Simulation summary

Crystal; Symmetry; Method; Remark; Result
CoRh2; P6_3/mmc; r²SCAN; -; "shear elastic modulus 117 GPa; Young's modulus E 304 GPa"
Bi6IrO12; P-1; r²SCAN; -; magnetization M 0.00 μB per atom
Au2RuO6; P-1; r²SCAN; -; volume per atom 15.4 A^3/atom
Na4LiMnOF5; R3m; r2SCAN+U; -; "maximum on-site magnetic moment 3.96 Bohr magnetons; saturation magnetic polarisation J_s 0.00 T; FM stabilisation energy against the most favourable competing order -133 meV per magnetic atom"
Tb2FeGa8; P4/mmm; r²SCAN; 4f moments left out; magnetization M 0.00 μB per atom
Ge2S4F; P21/c; r²SCAN; -; E_form -0.74 eV atom⁻¹
Cu2InAlSe2S2; P1; r²SCAN; -; E_form -0.72 eV atom⁻¹
Mn4AlGe; Amm2; r²SCAN; -; theoretical band gap 0.00 eV
Hf2MnAl3; R-3m; r²SCAN; -; "mass density 8.08 g/cm^3; E_compound − E_competing phases 9 meV atom⁻¹; crystal binding energy relative to isolated atoms 4.96 eV atom⁻¹; N(E_F) 0.74 per eV per atom"
C13H7N3Se; P2_1; HSE; -; theoretical smallest direct gap 1.29 eV
CsCuF4; I4/mcm; PBE0; -; E_form -2.02 eV atom⁻¹
Nb3MnP4; Pmm2; r2SCAN+rVV10; -; E_form -0.92 eV atom⁻¹
Cu2O(O2); C2/c; r2SCAN+U; -; magnetization M 0.00 μB per atom
MgBe3TiB3P3O18; P-6c2; r2SCAN, quasi-harmonic to first order; -; "r2SCAN-calculated average linear thermal expansivity at room temperature 0.5 ×10⁻⁶ K⁻¹; r2SCAN average linear TEC in the range 300–1000 K 2.5 ×10⁻⁶ K⁻¹; r2SCAN Grüneisen parameter γ at room temperature 0.12; r2SCAN thermal pressure coefficient at room temperature 0.28 MPa/K; coefficient of thermal expansion α_a in the a direction at room temperature calculated with r2SCAN 0.8 ×10⁻⁶ K⁻¹; axial thermal expansivity along b at room temperature from r²SCAN 0.8 ×10⁻⁶ K⁻¹"
Ag24Au5; I-43m; r²SCAN; -; "mass density 11.58 g/cm^3; E_compound − E_competing phases 90 meV atom⁻¹; crystal binding energy relative to isolated atoms 2.91 eV atom⁻¹; N(E_F) 0.25 per eV per atom"
ZrI2Br; C2/m; r2SCAN+D4; the crystal is unstable; reaction energy for release of solid iodine 0.16 eV per I atom
CoInO3; P63mc; r2SCAN+U; -; E_form -1.47 eV atom⁻¹
Mg3SbP; Pba2; r2SCAN+rVV10; -; E_form -0.63 eV atom⁻¹
B5C2; P2_1/c; HSE; -; theoretical band gap 4.09 eV
CaPm2TlN; P4/mmm; r2SCAN+rVV10; 4f moments left out; magnetization M 0.00 μB per atom
W3CrFe6Ge2; P3m1; r²SCAN; -; "mass density 11.64 g/cm^3; E_compound − E_competing phases 97 meV atom⁻¹; crystal binding energy relative to isolated atoms 5.22 eV atom⁻¹; N(E_F) 0.41 per eV per atom"
FeAlSb; P4/mbm; r2SCAN+rVV10; -; E_form 0.02 eV atom⁻¹
Fe3O2F5; Cc; r2SCAN+U; -; magnetization M 0.00 μB per atom
MgHfMn2; Cm; r²SCAN; -; "mass density 7.23 g/cm^3; E_compound − E_competing phases 82 meV atom⁻¹; crystal binding energy relative to isolated atoms 3.69 eV atom⁻¹; N(E_F) 0.55 per eV per atom"